Computed values

## ScIrZn₂ (space group No. 139)
r²SCAN results
mean Bader effective charge QB of Sc: 1.59 e
mean Bader effective charge QB of Ir: -1.52 e
mean Bader effective charge QB of Zn: -0.04 e

## Cu₅Si (space group No. 189)
r²SCAN results
mean Bader effective charge QB of Cu: -0.01 e
mean Bader effective charge QB of Si: 0.07 e

## GdPd₂Al₃ (space group No. 191)
r²SCAN results
mean Bader effective charge QB of Gd: 1.59 e
mean Bader effective charge QB of Pd: -2.29 e
mean Bader effective charge QB of Al: 1.00 e

## Sr4Te3S (space group P2/c)
r²SCAN+rVV10 results
mean Bader effective charge QB of Sr: 1.49 e
mean Bader effective charge QB of Te: -1.47 e
mean Bader effective charge QB of S: -1.56 e

## Ag2ZnSnS4 (space group I-42m)
r²SCAN results
mean Bader effective charge QB of Ag: 0.44 e
mean Bader effective charge QB of Zn: 0.97 e
mean Bader effective charge QB of Sn: 1.59 e
mean Bader effective charge QB of S: -0.86 e

## La6Co3In (space group P21/m)
r²SCAN results
mean Bader effective charge QB of La: 0.98 e
mean Bader effective charge QB of Co: -1.49 e
mean Bader effective charge QB of In: -1.39 e

## La₄C₂Br₅ (space group No. 71)
r²SCAN+rVV10 results
mean Bader effective charge QB of La: 1.66 e
mean Bader effective charge QB of C: -1.40 e
mean Bader effective charge QB of Br: -0.77 e

## Ba2PdAg3In4 (space group P-4m2)
r²SCAN results
mean Bader effective charge QB of Ba: 1.30 e
mean Bader effective charge QB of Pd: -0.82 e
mean Bader effective charge QB of Ag: -0.66 e
mean Bader effective charge QB of In: 0.05 e

## CaMo₅O₈ (space group No. 14)
r²SCAN+U results
mean Bader effective charge QB of Ca: 1.68 e
mean Bader effective charge QB of Mo: 1.65 e
mean Bader effective charge QB of O: -1.24 e

## ZrTi₂Cu (space group No. 71)
r²SCAN results
mean Bader effective charge QB of Zr: 0.81 e
mean Bader effective charge QB of Ti: 0.33 e
mean Bader effective charge QB of Cu: -1.47 e

## Ag₂Al₂GeS₆ (space group No. 12)
r²SCAN results
mean Bader effective charge QB of Ag: 0.44 e
mean Bader effective charge QB of Al: 2.37 e
mean Bader effective charge QB of Ge: 1.47 e
mean Bader effective charge QB of S: -1.18 e

## NiPSe₃ (space group No. 148)
r²SCAN+rVV10 results
mean Bader effective charge QB of Ni: 0.68 e
mean Bader effective charge QB of P: 0.38 e
mean Bader effective charge QB of Se: -0.35 e